First-principles data

We ran transition-state theory on ωB97M-V//PBE0-D3(BJ) on the gas-phase reaction GaH2(NHtBu) → GaH2(NH2) + Me2C=CH2 (remark: not checked against measurements) and found that its log10 of the high-pressure-limit unimolecular rate constant k∞ in s⁻¹ at 200 °C is -20.5, its log10 of the high-pressure-limit unimolecular rate constant k∞ in s⁻¹ at 300 °C is -14.5 and its log10 of the high-pressure-limit unimolecular rate constant k∞ in s⁻¹ at 400 °C is -10.3.